PET-OMat-S (machine-learned potential) gives La₄GePTe₂ (space group P2/m, no. 10) a bulk modulus of 57 GPa.
DFT (LDA) predicts that TaPd₂Pt (space group P4/mmm, no. 123) has a bulk modulus of 281 GPa.